transition-state theory on ωB97M-V//PBE0-D3(BJ) run on the gas-phase reaction Fe(Me-amd)3 + H2O → Fe(OH)(Me-amd)2 + HMe-amd, Me-amd: N,N'-dimethylacetamidinato (remark: not checked against measurements; the saddle lies below the separated products; a ground state's spin is unsure; the barrier from the reactants' complex may be much higher) finished: log10 of the rate per molecule in s⁻¹ under 100 Pa of the co-reactant (200 °C) = 0.6, log10 of the rate per molecule in s⁻¹ under 100 Pa of the co-reactant (300 °C) = 0.8, log10 of the rate per molecule in s⁻¹ under 100 Pa of the co-reactant (400 °C) = 1.0
transition-state theory on ωB97M-V//PBE0-D3(BJ) run on gas-phase reaction Rh(iPr-amd)(CO)2 + NH3 → Rh(NH2)(CO)2 + HiPr-amd, iPr-amd: N,N'-diisopropylacetamidinato (remark: not checked against measurements; the saddle lies below the separated products; the barrier from the reactants' complex may be much higher) finished: log10 of the rate per molecule in s⁻¹ under 100 Pa of the co-reactant (400 °C) = -1.3